Simulation summary

Compound	Space group	Case	Theory	Remark	Result
CdK2Cl4	C2/m	-	r2SCAN	doubtful	hole mass (harmonic mean over directions) 1.416 m_e
Cu2PdPt8(100) surface	C2/m	13.4 Å slab	v2-sregTM	-	calculated band gap 0.0 eV
La2SeF2Cl2	R-3m	-	rVV10	-	hole mass (harmonic mean over directions) 0.975 m_e; shear modulus (Hill average) 22.98 GPa; Young's modulus (Hill average) 58.77 GPa; elastic constant C11 126.7 GPa; elastic constant C12 61.58 GPa
NiSrSi3	I4mm	-	r2SCAN	-	volume 17 Å³/atom
Bi2AuSb	R-3m	neutral bismuth vacancy (VBi), 28-atom supercell	r2SCAN	-	mean outward shift of the defect site's first shell of neighbours -0.863 Å; largest shift of a host atom 1.118 Å
SnHgLi2Te4	I-42m	-	LDA	-	calculated widest gap near the Fermi level 0.422 eV; calculated gap between filled and empty levels 0.422 eV
IrBa2O6(110) surface	Fm-3m	11.4 Å slab	v2-sregTM	-	density of states within about 0.2 eV of the Fermi level 0.752 states/eV per atom
Ni2Pt4VTa	C222	-	r2SCAN	-	density of states within about 0.4 eV of the Fermi level 0.674 states/eV per atom; spin polarisation near the Fermi level 30.94 %; largest spin moment on one atom 1.227 μB; energy of mixing from TaPt2Ni and VPt2Ni in the I-4m2 structure -1.203 meV/atom
Sr2RuCoO6	C2/m	neutral Ru vacancy, 40-atom cell	r2SCAN+rVV10	-	density of states within about 0.4 eV of the Fermi level 0.293 states/eV per atom; spin polarisation near the Fermi level 60.52 %; net spin moment of the cell 20 μB; largest spin moment on one atom 2.238 μB
Fe4MoTa	P-3m1	-	PBEsol+SOC	doubtful	density of states within about 0.4 eV of the Fermi level 1.290 states/eV per atom; largest spin moment on one atom 1.074 μB; largest orbital moment on one atom, in size 0.055 μB
Zr2O(001) surface	P4_2/mnm	8.1 Å slab	r2SCAN+D3(BJ)-ATM	-	calculated band gap 0.0 eV
HgTeSe2	C2/m	-	TPSS	-	hole mass (harmonic mean over directions) 0.457 m_e
Sb2AsS2	C2/m	sheet, 1 layer	r2SCAN+D3(BJ)	-	ionization energy 4.6 eV
Zn8S5Se3	Pmm2	neutral selenium vacancy (VSe) (site 2 of 2), 32-atom supercell	HSE12s	-	calculated widest gap near the Fermi level 2.225 eV; calculated gap between filled and empty levels 2.225 eV
AuBa2O2I	R-3m	neutral gold vacancy (VAu), 24-atom supercell	r2SCAN	-	net spin moment of the cell 1 μB; largest spin moment on one atom 0.105 μB
NbTiCAs(11-20) surface	P-3m1	6.5 Å slab	r2SCAN	-	mean distance to the nearest neighbour 2.211 Å; distance between the film's outermost nuclei 5.612 Å; shortest distance between two atoms 2.047 Å